We ran GGA-PBEsol on Sr₂MgTeO₆ (space group C2/m, #12) and found that its bulk modulus is 130 GPa.
When Ta₄InC₂P (space group P6̄m2, #187) is calculated with MACE-MPA-0 (machine-learned potential), the bulk modulus is 218 GPa.
We ran SevenNet-0+D3(BJ) (machine-learned potential) on CaS2O6 (space group R3) and found that its bulk modulus is 15 GPa.
When HfGeSe4 (space group I41/a) is calculated with SevenNet-l3i5 (machine-learned potential), the bulk modulus is 71 GPa.